DFT results

At the r²SCAN level, a Ga atom (bonded to 4 O at 1.82 to 1.87 Å) (the higher in coupling of 2 such) in amorphous Ga-Zn oxide (Ga:Zn = 5:1) (defect-free, quenched sample 8) (remark: such values missed their lab check; a learned potential made the glass) shows a ⁷¹Ga NMR quadrupolar coupling parameter C_Q of 10.8 MHz and a quadrupolar asymmetry of 0.83.
According to HSE06 on r2SCAN geometries, a Ga atom (bonded to 5 O at 1.82 to 2.10 Å) in non-crystalline Ga2O3 (defect-free, quenched sample 8) (remark: such values missed their lab check; a learned potential made the glass) has a ⁷¹Ga NMR quadrupolar coupling parameter C_Q of -15.7 MHz.
At the LAK on r2SCAN geometries level, a Ga atom (bonded to 5 O; 3.64 Å from the defect) at interstitial H (charge -1; as H on metal; nearest metals Ga at 1.6 Å, Zn at 2.1 Å, Zn at 2.8 Å, Ga at 2.9 Å and Zn at 3.5 Å) in amorphous Ga-Zn oxide (Ga:Zn = 2:1) (remark: such values missed their lab check; a learned potential made the glass; usually not the lowest form at this charge; includes a lasting rearrangement of the glass) shows a ⁷¹Ga NMR quadrupolar coupling parameter C_Q of 25.0 MHz.
At the r²SCAN level, a Ga atom (bonded to 4 O at 1.80 to 1.85 Å) in amorphous In-Ga-Zn oxide (In:Ga:Zn = 2:3:1) (defect-free, quenched sample 4) (remark: such values missed their lab check; a learned potential made the glass) shows a ⁷¹Ga NMR quadrupolar coupling parameter C_Q of -9.9 MHz and a quadrupolar asymmetry of 0.16.
At the HSE06 on r2SCAN geometries level, a Ga atom (bonded to 4 O; 3.84 Å from the defect) at an O vacancy holding one H (charge -1; as H on metal; the missing O was bonded to 4 Zn; nearest metals Zn at 1.8 Å, Zn at 1.9 Å, Zn at 2.1 Å, Zn at 2.1 Å and Ga at 3.5 Å) in amorphous indium gallium zinc oxide with an atomic ratio of In:Ga:Zn = 5:1:6 (remark: such values missed their lab check; a learned potential made the glass; it may ionize in a larger cell; metals trap two of the electrons, and in HSE06 such forms are almost never as stable as charge +1) shows a ⁷¹Ga NMR quadrupolar coupling parameter C_Q of 7.8 MHz.
At the LAK on r2SCAN geometries level, a Ga atom (bonded to 4 O; 3.33 Å from the defect) at interstitial H (charge -1; as H on metal; nearest metals Zn at 1.6 Å, Ga at 1.8 Å, Zn at 2.9 Å, Ga at 3.0 Å and Ga at 3.3 Å) in amorphous In-Ga-Zn oxide (In:Ga:Zn = 1:1:2) (remark: such values missed their lab check; a learned potential made the glass; usually not the lowest form at this charge; includes a lasting rearrangement of the glass) shows a ⁷¹Ga NMR quadrupolar coupling parameter C_Q of -23.8 MHz.
According to HSE06 on r2SCAN geometries, a Ga atom (bonded to 5 O; 3.30 Å from the defect) at an O vacancy (charge +2; the missing O was bonded to 3 Ga; nearest metals Ga at 2.1 Å, Ga at 2.4 Å, Ga at 2.5 Å, In at 3.2 Å and Ga at 3.3 Å) in amorphous In-Ga oxide (In:Ga = 1:2) (remark: such values missed their lab check; a learned potential made the glass) has a ⁷¹Ga NMR quadrupolar coupling parameter C_Q of 16.0 MHz.
At the HSE06 on r2SCAN geometries level, a Ga atom (bonded to 5 O; 3.25 Å from the defect) at an O vacancy holding two H (charge 0; as two H on metals; the missing O was bonded to 4 Zn; nearest metals Zn at 1.6 Å, Zn at 1.8 Å, Zn at 2.3 Å, Zn at 2.6 Å and Zn at 3.4 Å) in a-GaZnO (Ga:Zn = 1:2) (remark: such values missed their lab check; a learned potential made the glass) shows a ⁷¹Ga NMR quadrupolar coupling parameter C_Q of 26.9 MHz.
At the r²SCAN level, a Ga atom (neighbours O at 1.87, 1.87 and 1.87 Å; H at 1.53 Å; nearest metal Zn at 3.02 Å; 1.53 Å from the defect) at an O vacancy with one H 4.6 Å away (charge +1; as H on metal; the missing O was bonded to 1 In and 3 Zn; the metals nearest to the vacant site are Zn at 1.9 Å, Zn at 2.3 Å, In at 2.6 Å, Zn at 2.9 Å and Ga at 3.2 Å) in amorphous InGaZnO4 generated with a cooling rate of 270 K/ps (remark: such values missed their lab check; a learned potential made the glass; includes a lasting rearrangement of the glass) shows a ⁷¹Ga NMR quadrupolar coupling parameter C_Q of -29.2 MHz and a quadrupolar asymmetry of 0.16.
According to LAK on r2SCAN geometries, a Ga atom (bonded to 4 O; 3.94 Å from the defect) at an O vacancy holding one H (charge +1; as H on metal; the missing O was bonded to 2 In and 1 Zn; nearest metals In at 2.0 Å, Zn at 2.1 Å, In at 2.1 Å, Zn at 2.9 Å and Ga at 3.6 Å) in amorphous In-Ga-Zn oxide (In:Ga:Zn = 2:1:2) (remark: such values missed their lab check; a learned potential made the glass) has a ⁷¹Ga NMR quadrupolar coupling parameter C_Q of -17.4 MHz.
According to r²SCAN, a Ga atom (bonded to 4 O; 2.88 Å from the defect) at interstitial H (charge -1; as a hydroxyl; nearest metals Ga at 2.3 Å, In at 2.3 Å, In at 2.6 Å, In at 2.9 Å and Ga at 2.9 Å) in amorphous indium gallium zinc oxide with an atomic ratio of In:Ga:Zn = 3:2:1 (remark: such values missed their lab check; a learned potential made the glass; it may ionize in a larger cell; metals trap two of the electrons, and in HSE06 such forms are almost never as stable as charge +1) has a ⁷¹Ga NMR quadrupolar coupling parameter C_Q of 15.4 MHz and a quadrupolar asymmetry of 0.32.
According to LAK on r2SCAN geometries, a Ga atom (bonded to 5 O; 3.02 Å from the defect) at interstitial H (charge +1; as a hydroxyl; nearest metals Ga at 2.2 Å, Ga at 2.5 Å, In at 2.6 Å, Ga at 2.8 Å and Ga at 3.0 Å) in a-InGaO (In:Ga = 1:5) (remark: such values missed their lab check; a learned potential made the glass) has a ⁷¹Ga NMR quadrupolar coupling parameter C_Q of -13.8 MHz.
At the HSE06 on r2SCAN geometries level, a Ga atom (bonded to 5 O at 1.82 to 2.13 Å) in a-InGaO (In:Ga = 2:1) (defect-free, quenched sample 8) (remark: such values missed their lab check; a learned potential made the glass) shows a ⁷¹Ga NMR quadrupolar coupling parameter C_Q of -23.9 MHz.
At the LAK on r2SCAN geometries level, a Ga atom (bonded to 4 O; 3.48 Å from the defect) at interstitial H (charge -1; as H on metal; nearest metals In at 1.8 Å, In at 2.3 Å, Ga at 2.4 Å, Ga at 2.7 Å and Ga at 3.1 Å) in amorphous In-Ga-Zn oxide (In:Ga:Zn = 1:3:2) (remark: such values missed their lab check; a learned potential made the glass; usually not the lowest form at this charge; includes a lasting rearrangement of the glass) shows a ⁷¹Ga NMR quadrupolar coupling parameter C_Q of -12.4 MHz.
At the HSE06 on r2SCAN geometries level, a Ga atom (bonded to 4 O; 2.56 Å from the defect) at interstitial H (charge +1; as a hydroxyl; nearest metals Zn at 2.3 Å, Ga at 2.5 Å, Ga at 2.6 Å, Zn at 2.7 Å and Ga at 3.1 Å) in amorphous In-Ga-Zn oxide (In:Ga:Zn = 1:3:6) (remark: such values missed their lab check; a learned potential made the glass) shows a ⁷¹Ga NMR quadrupolar coupling parameter C_Q of -9.9 MHz.
At the HSE06 on r2SCAN geometries level, a Ga atom (bonded to 5 O at 1.86 to 2.04 Å) (the higher in coupling of 2 such) in amorphous In-Ga-Zn oxide (In:Ga:Zn = 1:4:1) (defect-free, quenched sample 4) (remark: such values missed their lab check; a learned potential made the glass) shows a ⁷¹Ga NMR quadrupolar coupling parameter C_Q of 22.6 MHz.